According to DFT-PBE, Ge<sub>2</sub>COS [Cc, No. 9] (biaxially strained by +1.5% in the (001) plane) has a hole effective mass (harmonic mean over directions) of 1.616 m₀, an elastic strain energy of 2.609 meV per atom and an average in-plane stress (σ<sub>xx</sub> + σ<sub>yy</sub>)/2 (tensile > 0) of 1.665 GPa.
According to DFT-r2SCAN, TiZr<sub>2</sub>Ta<sub>5</sub>Si<sub>4</sub> [Cmm2, No. 35] (-3% uniaxial deformation along [010]) has a length of lattice vector a of 5.153 Å, a cell parameter along the b axis of 8.685 Å, a unit-cell parameter c of 8.806 Å, a D<sub>calc</sub> of 10.51 g/cc, an average distance from each atom to its closest neighbor of 2.626 Å and a shortest Si–neighbor distance in the first coordination shell of 2.576 Å.
At the DFT-PBEsol level, BaCaSi<sub>4</sub> [C222<sub>1</sub>, No. 20] (biaxially strained by +0.75% in the (010) plane) shows an electronic density of states near the Fermi level (within about 0.4 eV) of 0.237 states/eV per atom, an elastic strain energy of 0.980 meV per atom and an average in-plane stress (σ<sub>xx</sub> + σ<sub>yy</sub>)/2 (tensile > 0) of 0.938 GPa.
At the WC level, rhombohedral potassium niobate shows a theoretical E<sub>g</sub> of 2.41 eV.